DFT results

Compound; Space group; Theory; Formation energy [eV/atom]; expt.
Ba₃Mo₂O₇; I4/mmm; r2SCANh; -2.69; -
nitratine (sodium nitrate); R-3c; rev-vdW-DF2; -1.04; formation enthalpy = -467.85 kJ/mol, or -0.96979 eV/atom (298 K)
ScMg₂Zn; I4/mmm; r2SCAN meta-GGA; -0.20; -
In₂Sn₃S₇; P2₁/m; r2SCAN+rVV10; -0.60; -
Sr2Rh4PtB4; Fmmm; r2SCAN meta-GGA; -0.68; -
Li₂Ba₂ThS₅; C2/m; r2SCAN+rVV10; -2.17; -
GaGeBr; Cmcm; HSEsol; -0.43; -
BaLa₂O₂; I4/mmm; r2SCAN meta-GGA; -2.45; -